HfMn₂Al₅ in I4/mmm; r²SCAN; V/N 15.2 A^3/atom
V₄Cr in R3̄m; r²SCAN; mean ε2 over 800–2500 nm (interband only, no Drude term) 41
Hf₅Ti₅Si₆ in Amm2; r²SCAN; intraband plasma frequency 2.64 eV; √⟨v_F²⟩ 3.35 ×10⁵ m/s; electrical resistivity times electron MFP 24.4 ×10⁻¹⁶ Ω m²; smallest intraband plasma frequency 2.39 eV; ħω_p (max) 3.07 eV; electrical resistivity times electron mean free path (ρ·λ) for transport along the best axis 17.8 ×10⁻¹⁶ Ω m²
Mg₂Pd₈Si in Immm; r²SCAN; bare conduction-electron plasma energy Ep 4.45 eV; unscreened plasma energy (minimum over polarisation directions) 4.15 eV; −ε′/ε″ (633 nm) 0.35; solar absorptance of an opaque sample 37 %; VLT (10 nm film) 25 %; hyperbolic spectral bandwidth Δ(ħω) 0.00 eV
Ce3Al4Si6 in P-3m1; r²SCAN; net magnetic moment μ 0.24 μ_B/atom
TlNpSn₂Cl₈ in P1̄; r2SCAN+U; average Tl Bader charge 0.79 e; average Np Bader charge 2.13 e; average Sn Bader charge 1.35 e; average Cl Bader charge -0.70 e
H₃BO₃ in P3₂; r2SCAN+rVV10; energy separation between the two highest valence bands 0.00 eV
PbAl₂Sb₂O₇ in R32; r²SCAN; number of 6s electrons per lead atom in filled states 1.9; occupied Pb 6s band center relative to the valence band maximum -5.75 eV; number of 6p electrons per lead atom in filled states 0.8; occupied Pb 6p band center relative to the valence band maximum -3.38 eV; number of 3p electrons per aluminum atom in filled states 0.7; occupied Al 3p band center relative to the valence band maximum -3.97 eV
Na₂AgSnCl₆ in R3; r2SCAN+rVV10; theoretical band gap with SOC 0.00 eV
Fr₂NbOF₅ in I4mm; r²SCAN; E_f -3.22 eV/atom
Mg₂Ag₉Sn in P4/mmm; r²SCAN; single-crystal elastic constant C11 107 GPa; single-crystal elastic constant C12 78.4 GPa; single-crystal elastic constant C13 80.9 GPa; single-crystal elastic constant C33 102 GPa; single-crystal elastic constant C44 47.5 GPa; single-crystal elastic constant C66 38.2 GPa
Cu3Ni(OH)6Br2 in R-3m; r2SCAN+U shifted to the HSE06 gap; zero-frequency electronic refractive index 1.88; optical dielectric constant 3.54; RI at 589 nm 1.94; long-wavelength birefringence 0.075; birefringence at 589 nm 0.103; Abbe number 19
Ga₂Sn in P6₃/mmc; r²SCAN; 400–700 nm absorption cross section per volume of a sphere in water in the small-particle limit 1.9 μm²/μm³; 700–1350 nm absorption cross section per volume of a sphere in water in the small-particle limit 0.58 μm²/μm³
CsSrHoCl6 in P312; r2SCAN+rVV10; me* (∥ ab) 3.5 m_0; electron effective mass along [001] 5.3 m_0
RbAu(SeO₄)₂ in C2/m; r2SCAN + spin-orbit coupling; valence-band spin-splitting energy 0.00 meV; valence-band spin-splitting strength αv 0.00 eV Å; conduction-band spin splitting 0.00 meV; conduction-band spin-splitting coefficient α 0.00 eV Å
Rb₃Ho₃PaS₈ in R3̄m; r2SCAN+rVV10; conduction-band effective mass 0.78 m_0